Zn3CuO [Pm-3m] by r²SCAN -> DOS within ~0.2 eV of E_F 0.222 states/eV per atom